{"formula": "Pt2Si", "sg": "I4/mmm", "case": "in tension along [001], other stresses relaxed", "xc": "r2SCAN", "relative change in volume ΔV/V0 under 1% tensile strain [%]": 0.4, "relative change in volume ΔV/V0 under 2.5% tensile strain [%]": 1.0, "relative change in volume ΔV/V0 under 5% tensile strain [%]": 2.1, "relative change in volume ΔV/V0 under 7.5% tensile strain [%]": 3.2, "relative change in volume ΔV/V0 under 10% tensile strain [%]": 4.3, "relative change in volume ΔV/V0 under 12.5% tensile strain [%]": 5.6}
{"formula": "dehydrated amorphous SiO2 with strained, exposed Si and a free OH density of 1.4 nm⁻²", "case": "band of the antisymmetric Si-C stretch of CH3 bonded to Si (mixed with the rock of CH3 bonded to Si; 2 modes per cell) at the reacting site after the step O-H* + SiMe3(NMe2) → O-SiMe3* + HNMe2, lateral cell size 1.5 nm²", "xc": "r2SCAN+rVV10", "remark": "such values missed their lab check in r2SCAN+rVV10; one small patch, and a learned potential made the glass; the product may have lower forms", "lowest harmonic frequency in the band [cm⁻¹]": 694, "harmonic vibrational frequency of the band's highest mode [cm⁻¹]": 703}